Calculated properties

Formula & Space group & System & Method & Result \\
\hline
tetragonal SrPd$_{4}$Zn$_{8}$ & I4/mmm, tetragonal & - & r2SCAN & N(E$_{F}$) 0.39 per eV per atom \\
monoclinic Y$_{2}$Pd$_{2}$Cu$_{3}$ & C2/m, monoclinic & - & r2SCAN & absorptive part of the interband relative permittivity at 0.5 eV 78; absorptive part of the interband relative permittivity at 0.75 eV 57; absorptive part of the interband relative permittivity at 1 eV 46; absorptive part of the interband relative permittivity at 1.25 eV 30; absorptive part of the interband relative permittivity at 1.5 eV 21; absorptive part of the interband relative permittivity at 2 eV 12 \\
BaLaMnSe3 & Cmcm & - & r2SCAN+rVV10 & maximum ρλ over the transport axes 85.2 ×10⁻¹⁶ Ω m²; current spin polarization -82 % \\
tetragonal Hf$_{2}$ZrIr & P4/mmm, tetragonal & - & r2SCAN & width of the hyperbolic region 0.00 eV; ⟨ε$_{2}$^inter⟩ (800–2500 nm) 42 \\
monoclinic NaAlP & C2/m, monoclinic & - & r2SCAN & density of states effective mass for electrons 0.97 m_e; CB effective density of states at room temperature 2.4e+19 cm⁻³; gap to the next-higher conduction band 0.95 eV; effective hole mass 0.78 m_e; density of states effective mass of holes 1.3 m_e; effective density of states for holes at room temperature 3.8e+19 cm⁻³ \\
monoclinic Cr$_{2}$NiIr$_{2}$ & C2/m, monoclinic & Ir-193 Moessbauer spectrometry & r2SCAN & δ$_{IS}$ (Ir, rel. to Ir metal) 1.10 mm/s \\
rhombohedral Na$_{4}$H$_{3}$Cl & R$\bar{3}$m, rhombohedral & - & r2SCAN & energy above hull (E$_{hull}$) 33 meV per atom; E$_{coh}$ 2.28 eV per atom; ρ 1.67 g/cm^3 \\
orthorhombic Hf$_{2}$ZrSn & Cmcm, orthorhombic & - & r2SCAN & EFG tensor eigenvalue V$_{zz}$ for Zr -7.31 ×10²¹ V/m²; η$_{Q}$(Zr) 0.04; magnitude of the Zr quadrupole coupling constant 31.1 MHz; highest Zr NQR frequency 9.33 MHz; EFG tensor eigenvalue V$_{zz}$ for Sn -3.84 ×10²¹ V/m²; η$_{Q}$(Sn) 0.17 \\